| formula | case | method | remark | ⟨d⟩ of the stretching bonds [Å] | interatomic force constant along the bond axis, from the Cartesian Hessian [eV/Å²] |
|---|---|---|---|---|---|
| (101) surface of α-cristobalite SiO2 with 4.9 Q³ silanols/nm² | band of the antisymmetric Si-O stretch of O bonded to two Si (one mode per cell) at the reacting site after the step O-H* + Si(nPr)Cl3 → O-SiCl3* + C3H8, cell covering 1.6 square nanometres | r2SCAN+rVV10 | the product may have lower forms | 1.614 | 27.3 |